The neutral Sn vacancy (site 2 of 2) in LiSbSn2O6 [R3] (cell size N_atoms = 30) was studied in LDA, where its calculated largest eigenvalue gap in the neighborhood of the Fermi level equals 0.511 eV and its calculated energy separation between the highest filled and lowest empty states equals 0.511 eV.

Tl substituting for Cd in Y2CdS4 [I41/amd] (1 in 4) was studied in r2SCAN, where its calculated largest eigenvalue gap in the neighborhood of the Fermi level equals 0.605 eV and its calculated energy separation between the highest filled and lowest empty states equals 0.000 eV.

A neutral Se interstitial in TeSe5 [P1] (30-atom cell) was studied in HSE06@PBE, where its calculated largest eigenvalue gap in the neighborhood of the Fermi level equals 1.344 eV and its calculated energy separation between the highest filled and lowest empty states equals 1.344 eV.

Within HSE06@PBE, LaB2O4Cl [P-1] is found to have a calculated largest eigenvalue gap in the neighborhood of the Fermi level of 7.402 eV and a calculated energy separation between the highest filled and lowest empty states of 7.402 eV.

Within r2SCAN, the neutral O vacancy in α-Al2O3 (cell size N_atoms = 40) is found to have a calculated largest eigenvalue gap in the neighborhood of the Fermi level of 4.752 eV and a calculated energy separation between the highest filled and lowest empty states of 4.752 eV. Experiment gives undoped Al2O3 (α, R-3c) a band gap of 8.7 eV (single crystal).

The neutral O vacancy in AgAuO (silver gold oxide) [Cmme] (cell size N_atoms = 24) was studied in PBEsol, where its calculated largest eigenvalue gap in the neighborhood of the Fermi level equals 0.809 eV and its calculated energy separation between the highest filled and lowest empty states equals 0.809 eV.

An Ag substitutional on Mg in Mg2SiO4 [Fd-3m] (1 out of 16) was studied in PBE+D3(BJ), where its calculated largest eigenvalue gap in the neighborhood of the Fermi level equals 3.234 eV and its calculated energy separation between the highest filled and lowest empty states equals 0.000 eV. As measured, undoped Mg2SiO4 (forsterite, Pnma) has a band gap of 8.8 eV.

A neutral As-on-Al antisite defect (next to 2 As and 2 Sb) in Al3As2Sb [Cm] (cell size N_atoms = 30) was studied in HSE06@PBE, where its calculated largest eigenvalue gap in the neighborhood of the Fermi level equals 0.685 eV and its calculated energy separation between the highest filled and lowest empty states equals 0.685 eV.